Calculated properties

crystal, symmetry, method, MAE density [MJ/m³], magnetocrystalline anisotropy energy [meV per magnetic atom], spin part of the magnetisation [T]
FeNiPt2, P4/mmm, r2SCAN + spin-orbit coupling, -2.54, -0.43, 1.11